At the a learned potential, Reuss's bound at 300 K, on a structure that the potential relaxed and DFT didn't level, Sc₂GaS₄ [R-3m, no. 166] shows a MLIP-predicted bulk modulus (Reuss average) at 300 K of 39.0 GPa.

At the a learned potential, Reuss's bound at 300 K, on a structure that the potential relaxed and DFT didn't level, Sr₆Mg₂₃Bi [Fm-3m, no. 225] shows a MLIP-predicted bulk modulus (Reuss average) at 300 K of 27.7 GPa.

At the a learned potential, Reuss's bound at 300 K, on a structure that the potential relaxed and DFT didn't level, Be₂GeO₄ [R-3, no. 148] shows a MLIP-predicted bulk modulus (Reuss average) at 300 K of 172.9 GPa.

According to a learned potential, Reuss's bound at 300 K, on a structure that the potential relaxed and DFT didn't, NaNiSbO₄ [Pmc2₁, no. 26] has a MLIP-predicted bulk modulus (Reuss average) at 300 K of 122.4 GPa.

At the a learned potential, Reuss's bound at 300 K, on a structure that the potential relaxed and DFT didn't level, La₂CeZr₂W₃N₁₂ [I4₁/acd, no. 142] shows a MLIP-predicted bulk modulus (Reuss average) at 300 K of 166.5 GPa.

At the a learned potential, Reuss's bound at 300 K, on a structure that the potential relaxed and DFT didn't level, Ti2Cu2B3 [Cmcm] shows a MLIP-predicted bulk modulus (Reuss average) at 300 K of 187.2 GPa.

At the a learned potential, Reuss's bound at 300 K, on a structure that the potential relaxed and DFT didn't level, Cs₂HgPdF₆ [Fm-3m, no. 225] shows a MLIP-predicted bulk modulus (Reuss average) at 300 K of 69.0 GPa.

At the a learned potential, Reuss's bound at 300 K, on a structure that the potential relaxed and DFT didn't level, Sc₂SnS₅ [C2/m, no. 12] shows a MLIP-predicted bulk modulus (Reuss average) at 300 K of 43.9 GPa.